Computed values

Crystal & Symmetry & System & Method & Remark & Result \\
\hline
zirconium trialuminide & I4/mmm & zirconium self-interstitial (Zr_i), Al3Zr-type structure & r2SCAN + dilute-defect thermodynamics & not checked against measurements & effective energy of formation of the defect at low temperature, stoichiometric crystal 3.66 eV \\
fcc Al Σ3 (11-1)/(-1-15) [1-10] asymmetric tilt grain boundary & - & - & DFT (r2SCAN) & - & distance from the center of the largest interstitial hole to the nearest nucleus 2.12 Å \\
α-aluminum(III) oxide & - & pair made of a germanium dopant on an aluminum site and a missing aluminum atom (Ge_Al–v_Al), charge +1, spin 3/2, about C3 symmetry, nucleus: Al with 6 O at 1.82 to 2.00 Å, 1.93 Å from the atom with the most spin, mean of 3 alike & PBEsol on HSE06 geometries & a state with opposed spins is lower; the ground state is unsure & ²⁷Al quadrupolar coupling constant 3.51 MHz; Voronoi spin population of the atom -0.003 electrons \\
single gas-phase pair of neutral N and Re atoms & - & lowest electronic state found, unrestricted calculation & scalar-relativistic ωB97M-V & unlike r2SCAN's & Nα − Nβ at R = 1.3 Å 2; Nα − Nβ at R = 1.4 Å 2; Nα − Nβ at R = 1.5 Å 2 \\
gallium mononitride & - & gold dopant on a gallium site (Au_Ga), spin state with total moment 3 μB for defect charge +1 and 2 μB for defect charge 0 & r2SCAN + one-dimensional multiphonon theory with HSE06 coupling & from an extrapolated curve; such values missed their lab check badly, and real capture can be far faster & direct non-radiative multiphonon capture cross-section for holes at room temperature, defect initially in charge state 0 1.3e-14 cm² \\
reaction cyclo[CH(Si)CHCHCHCH]* → (Cp)* + Si* on Si-terminated PtSi(011) (axes b < a < c) & - & - & r2SCAN+rVV10//rev-vdW-DF2 & not checked against measurements & reaction energy with each species adsorbed separately 0.17 eV \\
elemental silicon & - & pair made of nitrogen at a substitutional site and an interstitial carbon atom (N_Si–C_i), ground-state configuration in each charge state & DFT (r2SCAN) & - & charge-state transition level (0/-1) referenced to the VBM 0.70 eV; pressure coefficient of ε(0/-1) − EV -15 meV/GPa; d[EC − ε(0/-1)]/dP -2 meV/GPa \\
Si in place of Hf at the 180° domain wall on (100) in polar orthorhombic (Pca21) Hf0.5Zr0.5O2 & - & with the tetragonal pattern reversed and the polar layers in register, cations ordered in planes that alternate along c, charge 0, defect at (0, 0, 0) of the non-polar parent's cell, one defect per 51 Å² of wall & PBEsol on r2SCAN+rVV10 geometries & not checked against measurements; the defect partly reverses its neighbours; the wall doesn't stay at some places; the wall slides freely from some places & domain-wall binding energy of the defect (positive = bound) 0.088 eV \\
InAl7N8 & Cm & Mn on Al's site, an ordered alloy, on the 4b site with 4 N neighbours at a mean 1.90 Å & hybrid DFT (HSE06) & - & shortest Mn–N separation, defect charge -1 2.07 Å; manganese displacement from the lattice site in the -1 charge state 0.03 Å \\
bond scission of adsorbed MoOF3 that gives MoF3* and O* on molybdenum (321) & - & - & harmonic transition-state theory on rev-vdW-DF2 & this method missed its lab check on barriers & log10(kf/s⁻¹) at 200 °C 6.3; log10(kf/s⁻¹) at 300 °C 7.5; log10(kf/s⁻¹) at 400 °C 8.3; log10(k_rev/s⁻¹) at 300 °C, per site at unit coverages 4.8 \\
fluorite calcium difluoride & - & interstitial tantalum atom (Ta_i) & DFT (r2SCAN) & this charge state isn't settled & shortest Ta–F separation, defect charge -1 2.14 Å \\
the gas-phase dissociation GeCl(NMe2)⁻ → Ge(NMe2) + Cl⁻ & - & - & ωB97M-V//ωB97X-D3(BJ) & not checked against measurements & dissociation energy D_0 1.17 eV \\
gas-phase reaction SiBr4 → SiBr3 + Br & - & - & a collision-limit estimate on ωB97M-V//PBE0-D3(BJ) with Lindemann falloff & not checked against measurements & common logarithm of an upper bound to k in s⁻¹ at 300 °C, N2 bath gas at 100 Pa -16.6 \\
4H-carborundum & - & sulfur dopant on a silicon site (S_Si), 4H polytype, 0 charge state, Si site with 4 C neighbors at 1.88–1.89 Å & DFT (r2SCAN) & - & q_Bader(C) for one atom 5.0 Å from the defect center -2.74 e \\
O-site F dopant in amorphous InGaZnO (In/Ga/Zn = 4/1/1) & - & O site, originally CN = 3 with r(O–Ga) = 1.85, 1.87 Å and r(O–In) = 2.13 Å, EC − EF = 0, w.r.t. ½F2 and ½O2 & HSE06 (relaxed in HSE06) & a learned potential made the glass; not checked against measurements; one site in one model; includes a lasting rearrangement of the glass & E^f (q = -1) 2.49 eV \\
HfO2 in the polar orthorhombic Pca2_1 structure with Al replacing 6.25% and Si replacing 3.12% of the cations, charge-balanced by vacancies on 1.56% of the O sites & - & zero external stress, single Hf29Al2SiO63 SQS cell, concerted ferroelectric switching via tetragonal geometry & r2SCAN+rVV10 & the tetragonal structure is distorted & volume per cation site at the transition state 32.95 Å^3; theoretical electronic band gap (at the transition state) 4.14 eV \\